Simulation summary

When CaSb4O4(SO4)2(OH)2·2H2O [C2/c] is calculated with r2SCAN+rVV10, the formation energy is -1.56 eV per atom. When hexagonal Ca2AgZn2P3 [P63/mmc] is calculated with r2SCAN, the formation energy is -0.82 eV per atom. We ran r2SCAN on tetragonal Mo2Rh9Cu [P4/mmm] and found that its formation energy is -0.17 eV per atom. We ran r2SCAN on rhombohedral AgAuSn2 [R3m] and found that its formation energy is 0.04 eV per atom.